zincblende GaP, selenium replacing phosphorus, most stable configuration of each charge state by DD-r2SCAN (remark: not checked against measurements) → isotropic elastic dipole in charge state +1 with the Fermi level at the VBM (positive for lattice expansion) 4.2 eV
clean Co(0001), ordered monolayer of the carboxylic acid C8H8O2 (R-COOH → RCOO* + ½ H2, R = benzyl), coverage 3.81 molecules nm⁻², 2 per surface cell by r2SCAN+rVV10 on rev-vdW-DF2 geometries (remark: this kind of calculation missed its lab check; such changes were mostly too negative) → ΔΦ -1.28 eV
interstitial oxygen in amorphous InGaZnO4 quenched at 3 K/ps, at a site where it rests at charge 0 as a peroxide ion, with O bonded to Ga at 2.01 Å, In at 2.19 Å, In at 2.30 Å, and O bonded to Zn at 1.96 Å, In at 2.42 Å by HSE06 (relaxed in HSE06) (remark: a learned potential made the glass; not checked against measurements, and a related check on crystals missed; one site in one model) → transition level ε(0/-1) measured down from the CBM 0.72 eV, transition level ε(-1/-2) measured down from the CBM 1.13 eV, transition level ε(0/-2) measured from the VBM 1.77 eV, transition level ε(0/-1) measured from the VBM 1.98 eV, transition level ε(-1/-2) measured from the VBM 1.57 eV
cubic diamond (C), aluminum–vacancy pair, charge 0, spin 1/2, about Cs symmetry, nucleus: C with 4 C at 1.53 to 1.54 Å, 2.45 Å from the atom with the most spin, mean of 4 alike by r2SCAN on HSE06 geometries → Voronoi atomic spin population ρ 0.016 electrons
a-Si3N4 surface at coverages of 4.3 nm⁻² for NH2 and 4.3 nm⁻² for NH, etch step (*N)3SiF + HF(g) + HF(g) → (*N)2SiF2 + *NH + HF(g) (HF breaking the Si-N back bond, with a second HF as the proton's relay), Si site, starting coordination 1 F (1.60 Å) + 3 N (1.73, 1.76, 1.78 Å), rupture of the 1.78 Å bond, lateral cell area 1.16 nm² by r2SCAN+rVV10 (remark: not checked against measurements; a proton is already shared or passed in the adsorbed state; one patch of a glass that a learned potential made; one site of one small amorphous model; the surface is metastable, as it has a lower form) → co-adsorption energy of the two reactant molecules (negative if bound) -1.68 eV
bare Mo(110), band of the symmetric Mo-O stretch of O bonded to three Mo (one mode per cell) at the reacting site after the step OH* → O* + H* (earlier: OH is adsorbed alone), 1.1 nm² cell by rev-vdW-DF2 (remark: such values missed their lab check in r2SCAN+rVV10; the product may have lower forms) → ω_harm 530 cm⁻¹
monoclinic ZrO2 (space group P21/c, No. 14), iridium replacing zirconium, charge -2, spin 1/2, about C1 symmetry, nucleus: Zr with 7 O at 2.05 to 2.34 Å, 3.63 Å from the atom with the most spin by HSE06 (remark: hardly checked against measurements for such a metal; this charge is never the stable one; the isotropic part is numerically unsure by about 3 MHz; the isotropic part lacks core polarization) → isotropic component of the ⁹¹Zr hyperfine tensor -11.4 MHz
wurtzite AlN, sulfur replacing nitrogen neighboring zirconium replacing aluminum, most stable configuration of each charge state by HSE06 (remark: not checked against measurements) → minimum eigenvalue of the elastic dipole tensor P(q = +1), electron chemical potential at the VBM (positive for a defect that expands the host) 26.3 eV, middle eigenvalue of the elastic dipole tensor, charge state +1, EF at the valence band maximum (positive for lattice expansion) 28.5 eV, maximum eigenvalue of the elastic dipole tensor Pij for q = +1 and EF = E_VBM (positive = expansive) 29.6 eV